Computed values

germanium (100) surface in the 2×1 reconstruction with one hydrogen atom at each end of every dimer, etch step (*Ge)2(*GeH)GeH + F2(g) → (*Ge)(*GeH)GeHF + *GeF (F2 breaking the Ge-Ge back bond), 1.28 nm² surface cell; r2SCAN+rVV10 (remark: not checked against measurements); energy of the product state with respect to the non-interacting reactants: -5.54 eV
the reaction CH3CCH* → CH3CC* + H* on Al-terminated D023-ZrAl3(110); r2SCAN+rVV10//rev-vdW-DF2 (remark: not checked against measurements); reaction energy with each species adsorbed separately: 0.97 eV
Ta(110) with 3.3 Br/nm² on the terrace, etch step *TaBr2 + *Br → TaBr3(g) (the Ta is an adatom, and takes Br from the terrace), 1.23 nm² surface cell; RPBE//r2SCAN+rVV10 (remark: not checked against measurements; other bonds change too; the open-shell product is less sure); ΔE to the separated products: 3.84 eV; E$_{des}$(product): 2.97 eV; product desorption energy from the most stable adsorption geometry found: 3.31 eV
surface reaction C$_{2}$H$_{5}$_ads → C$_{2}$H$_{4}$_ads + H_ads on single-crystal Ir(100); rev-vdW-DF2 (remark: not checked against measurements); reaction energy with each species adsorbed separately: -0.59 eV
reaction Al(dmap)(CH3)2* → Al(CH3)2* + dmap* on Al/Cu-terminated η2-CuAl(001) (axes b < c < a), dmap: 1-dimethylamino-2-propoxide; rev-vdW-DF2 (remark: this method puts whole depositions too far uphill); reaction energy with each species adsorbed separately: 0.32 eV
Al(C$_{2}$H$_{5}$)(dmap)* → Al(C$_{2}$H$_{5}$)* + dmap* over the Al-terminated NiAl(100) slab, dmap: 1-dimethylamino-2-propoxide; optB88-vdW//rev-vdW-DF2 (remark: this method puts whole depositions too far uphill); reaction energy with each species adsorbed separately: -0.32 eV
PtO(acac)* → PtO* + acac* on Pt(111), acac: acetylacetonate; rev-vdW-DF2 (remark: this method puts whole depositions too far uphill); reaction energy with each species adsorbed separately: 0.45 eV
reaction MoH2Cp2* + H* → MoHCp2* + H2* on Si-terminated Mo5Si3(110); r2SCAN+rVV10//rev-vdW-DF2 (remark: this method puts whole depositions too far uphill); reaction energy with each species adsorbed separately: 0.26 eV
β-phase Si$_{3}$N$_{4}$ (0001) surface functionalized with chlorine at 6.0 atoms/nm² and NH at 6.0 groups/nm², etch step (*N)2SiCl2 + HF(g) → (*N)SiCl2F + *NH (HF breaking the Si-N back bond; once the site has reacted with 1 HCl; the site also has a dative bond to *NH2), 1.50 nm² surface cell; r2SCAN+rVV10 (remark: not checked against measurements; includes the relief of any strain from the step before; other bonds change too); energy of the product state with respect to the non-interacting reactants: -2.03 eV
clean AlN(10-10) slab, reaction Si2H6(g) → SiH3* + SiH3* (dissociative adsorption; SiH3 goes to the N atom and SiH3 to the Al atom) at two top atoms that face each other across a trough (bare Al and bare N), 1.23 nm² supercell; HSE06-D3(BJ)//r2SCAN+rVV10 (remark: not checked against measurements; other bonds change too; the product isn't quite the equation's); ΔE from reactants at infinite separation to product: -2.45 eV
hydroxylated hexagonal La$_{2}$O$_{3}$(0001) surface with 10.0 OH/nm², reaction OH* + HCOOH → O2CH* + H2O (surface group's replacement), 1.20 nm² surface cell; ωB97M-V//r2SCAN+rVV10 (remark: not checked against measurements; the product isn't quite the equation's); net reaction energy including product desorption, from separated reactants to separated products: -0.94 eV; reaction energy excluding product desorption (separated reactants to adsorbed products): -1.21 eV; energy required to desorb the gaseous product: 0.26 eV
reaction Al(N(CH3)2)(EtCp)* → Al(EtCp)* + N(CH3)2* on Al-terminated Ni2Al3(10-11); RPBE//rev-vdW-DF2 (remark: this method puts whole depositions too far uphill); reaction energy with each species adsorbed separately: -0.68 eV